We ran DFT-LDA on the (11-20) Si2CGe surface in P3m1 (6.8 Å slab) (remark: doubtful: the gap is so narrow that the bands may be crossed or inverted) and found that its calculated lowest direct band-gap energy E_dir is 0.122 eV.
We ran optB88-vdW on CdI2-type hafnium(IV) sulfide and found that its calculated lowest direct band-gap energy E_dir is 1.911 eV.